At the r²SCAN+U level, dorallcharite (TlFe₃S₂O₁₄H₆) (T = 300 K) shows a lattice contribution to the thermal conductivity of 1.7 W m-1 K-1, a lattice contribution to thermal conductivity in the isotopically pure limit of 1.7 W m-1 K-1, a polycrystalline lattice thermal conductivity (100 nm grain size) of 1.5 W m-1 K-1, a phonon thermal diffusivity Dph of 0.73 mm²/s, an isochoric heat capacity Cv of 2.38 MJ/(m³ K) and a heat-capacity-weighted anharmonic phonon linewidth as a percentage of frequency of 7.5.
At the DFT-r2SCAN level, the calcium zinc arsenide Ca₂Zn₂As₃ (C2/m, no. 12) (remark: without LO-TO splitting) shows a maximum zone-center phonon frequency (no LO-TO splitting) of 254 1/cm.
According to DFT-r2SCAN, the lithium lead oxide Li₂PbO₃ (C2/c, no. 15) has a NN Li–O separation of 2.14 Å and a NN Pb–O separation of 2.15 Å.
According to r²SCAN+U, the nickel palladium fluoride NiPdF₆ (R-3, no. 148) has an averaged Ni self-IFC of 220 N/m, an averaged Pd self-IFC of 742 N/m and an averaged F self-IFC of 157 N/m.